First-principles data

orthorhombic Ca$_6$MgRh$_2$ [Immm, no. 71] was studied in r2SCAN meta-GGA, where its energy of formation equals -0.3 eV/atom.
Within r2SCAN meta-GGA, tetragonal Sm$_3$Ga$_2$ [I4/mcm, no. 140] is found to have an energy of formation of -0.6 eV/atom.
ZrIrSn [P-62c] was studied in MS2, where its energy of formation equals -0.8 eV/atom.
Within revTPSS, monoclinic NaSb [P2$_1$/c, no. 14] is found to have an energy of formation of -0.4 eV/atom. When it is measured, the formation enthalpy is -15.8 kcal/mol (monoclinic, 298 K).